Computed values

crystal; case; theory; remark; initial-state average ICOHP of the back bonds to Nb left unbroken, for surface Nb that gains 2 added F neighbors [eV]; average back-bond ICOHP to Nb after surface modification (unbroken bonds, surface Nb with 2 added F) [eV]
Nb(110) surface carrying 9.8 adsorbed fluorine atoms per nm², with no termination before adsorption; A = 0.92 nm² per surface cell; r²SCAN+rVV10; from a provisional projection; -2.13; -1.91